Calculated properties

PBEsol on rescaled r²SCAN geometries run on hafnium mononitride (HfN) (No. 225), free-standing (100) slab, 0.45 nm thick,, at 300 K, for charge transport in the [011] direction in a slab of 2 atomic planes (remark: not checked against measurements) finished: Sharvin conductance per width GSh/W at a Fermi-level offset of -0.2 eV = 7.28 G₀/nm, Sharvin conductance per width GSh/W at a Fermi-level offset of -0.1 eV = 7.73 G₀/nm, Sharvin conductance per width GSh/W at a Fermi-level offset of +0.1 eV = 7.47 G₀/nm, Sharvin conductance per width GSh/W at a Fermi-level offset of +0.2 eV = 7.65 G₀/nm
RPBE on rescaled r²SCAN geometries run on ruthenium metal (Ru) (No. 194), free-standing (11-20) slab, 0.68 nm thick,, thickness: 5 atomic layers, top-side adsorbate: ordered N at 5 atoms/nm², temperature: 300 K, transport direction: [0001] (remark: not checked against measurements; functionals differ widely on its moments) finished: Sharvin conductance per width GSh/W at a Fermi-level offset of -0.2 eV = 9.10 G₀/nm, Sharvin conductance per width GSh/W at a Fermi-level offset of -0.1 eV = 8.75 G₀/nm, Sharvin conductance per width GSh/W at a Fermi-level offset of +0.1 eV = 8.62 G₀/nm, Sharvin conductance per width GSh/W at a Fermi-level offset of +0.2 eV = 8.14 G₀/nm
PBEsol on rescaled r²SCAN geometries run on zirconium disilicide (ZrSi₂) (No. 63), free-standing (001) slab, 1.83 nm thick,, at 300 K, for charge transport in the [1-10] direction in a slab of 10 atomic planes (remark: not checked against measurements) finished: Sharvin conductance per width GSh/W at a Fermi-level offset of -0.2 eV = 6.43 G₀/nm, Sharvin conductance per width GSh/W at a Fermi-level offset of -0.1 eV = 5.88 G₀/nm, Sharvin conductance per width GSh/W at a Fermi-level offset of +0.1 eV = 2.62 G₀/nm, Sharvin conductance per width GSh/W at a Fermi-level offset of +0.2 eV = 1.75 G₀/nm
PBEsol on rescaled r²SCAN geometries run on Al₃Os₂ (No. 139), free-standing (101) slab, 1.88 nm thick,, 31-layer slab, Al-terminated on both sides, outermost Al–Al interlayer spacing 0.59 Å before relaxation, transport along [010] at 300 K (remark: not checked against measurements; functionals differ widely on its moments) finished: Sharvin conductance per width GSh/W at a Fermi-level offset of -0.2 eV = 13.6 G₀/nm, Sharvin conductance per width GSh/W at a Fermi-level offset of -0.1 eV = 13.5 G₀/nm, Sharvin conductance per width GSh/W at a Fermi-level offset of +0.1 eV = 11.2 G₀/nm, Sharvin conductance per width GSh/W at a Fermi-level offset of +0.2 eV = 9.67 G₀/nm
RPBE on rescaled r²SCAN geometries run on niobium arsenide (NbAs) (No. 109), free-standing (112) slab, 0.68 nm thick,, asymmetric slab of 6 atomic layers, ordered Cl adlayer of 3.2 atoms/nm² on the Nb-terminated top surface, T = 300 K, transport along [11-1] (remark: not checked against measurements; functionals differ widely on its moments; very sensitive to the Fermi level) finished: Sharvin conductance per width GSh/W at a Fermi-level offset of -0.2 eV = 1.43 G₀/nm, Sharvin conductance per width GSh/W at a Fermi-level offset of -0.1 eV = 0.993 G₀/nm, Sharvin conductance per width GSh/W at a Fermi-level offset of +0.1 eV = 2.01 G₀/nm, Sharvin conductance per width GSh/W at a Fermi-level offset of +0.2 eV = 2.46 G₀/nm
PBEsol on rescaled r²SCAN geometries run on HfSi2 (Cmcm), free-standing 0.97 nm thick (010) film, 6 atomic layers, both faces Si-terminated and cut 2.10 Å above the next Hf layer, 300 K, current along [100] (remark: not checked against measurements) finished: width-normalised Sharvin conductance GSh/W = 10.8 G₀/nm, Sharvin conductance per unit cross section GSh/A = 0.869 ×10¹⁵ S/m², ballistic conductance per unit area relative to bulk = 2.32, electrical conductivity normalized to the bulk value for the same constant relaxation time = 1.63
PBEsol on rescaled r²SCAN geometries run on rhodium metal (Rh) (No. 225), free-standing (100) slab, 1.14 nm thick,, thickness: 6 atomic layers, top-side adsorbate: ordered Cl at 6.9 atoms/nm², temperature: 300 K, transport direction: [011] (remark: not checked against measurements; functionals differ widely on its moments) finished: Sharvin conductance per width GSh/W at a Fermi-level offset of -0.2 eV = 19.6 G₀/nm, Sharvin conductance per width GSh/W at a Fermi-level offset of -0.1 eV = 18.5 G₀/nm, Sharvin conductance per width GSh/W at a Fermi-level offset of +0.1 eV = 20.4 G₀/nm, Sharvin conductance per width GSh/W at a Fermi-level offset of +0.2 eV = 19.6 G₀/nm
PBEsol on rescaled r²SCAN geometries run on gold (Au) (No. 225), free-standing (111) slab, 0.71 nm thick,, thickness: 3 atomic layers, top-side adsorbate: ordered F at 6.8 atoms/nm², temperature: 300 K, transport direction: [1-21] (remark: not checked against measurements) finished: width-normalised Sharvin conductance GSh/W = 6.77 G₀/nm, Sharvin conductance per unit cross section GSh/A = 0.741 ×10¹⁵ S/m², ballistic conductance per unit area relative to bulk = 0.839, electrical conductivity normalized to the bulk value for the same constant relaxation time = 0.692, ballistic conductance normalized to the clean-film value in the same crystallographic direction = 0.807
RPBE on rescaled r²SCAN geometries run on Os (P63/mmc), free-standing 1.08 nm thick (0001) film, 5 atomic layers, with 7.7 F atoms/nm² adsorbed in an ordered layer on the top face, 300 K, current along [1-100] (remark: not checked against measurements) finished: width-normalised Sharvin conductance GSh/W = 17.7 G₀/nm, Sharvin conductance per unit cross section GSh/A = 1.26 ×10¹⁵ S/m², ballistic conductance per unit area relative to bulk = 1.12, electrical conductivity normalized to the bulk value for the same constant relaxation time = 0.802, ballistic conductance normalized to the clean-film value in the same crystallographic direction = 0.815
DFT (r2SCAN) run on PdSi (Pnma), free-standing 1.84 nm thick (001) film, 24 atomic layers, both faces Si-terminated and cut 0.73 Å above the next Pd layer, 300 K, current along [100] (remark: not checked against measurements) finished: width-normalised Sharvin conductance GSh/W = 10.3 G₀/nm, Sharvin conductance per unit cross section GSh/A = 0.433 ×10¹⁵ S/m², ballistic conductance per unit area relative to bulk = 0.715, electrical conductivity normalized to the bulk value for the same constant relaxation time = 0.569
RPBE on rescaled r²SCAN geometries run on rhodium silicide (RhSi) (No. 62), free-standing (010) slab, 0.77 nm thick,, at 300 K, for charge transport in the [001] direction in a slab of 5 atomic planes (remark: not checked against measurements; functionals differ widely on its moments) finished: width-normalised Sharvin conductance GSh/W = 3.02 G₀/nm, Sharvin conductance per unit cross section GSh/A = 0.299 ×10¹⁵ S/m², ballistic conductance per unit area relative to bulk = 1.32, electrical conductivity normalized to the bulk value for the same constant relaxation time = 0.900
DFT (r2SCAN) run on CuAl2 (I4/mcm), free-standing 0.75 nm thick (101) film, 12 atomic layers, both faces Al-terminated and cut 0.34 Å above the next Cu layer, with 4.3 O atoms/nm² adsorbed in an ordered layer on the top face, 300 K, current along [010] (remark: not checked against measurements) finished: width-normalised Sharvin conductance GSh/W = 4.29 G₀/nm, Sharvin conductance per unit cross section GSh/A = 0.444 ×10¹⁵ S/m², ballistic conductance per unit area relative to bulk = 0.478, electrical conductivity normalized to the bulk value for the same constant relaxation time = 0.276, ballistic conductance normalized to the clean-film value in the same crystallographic direction = 0.661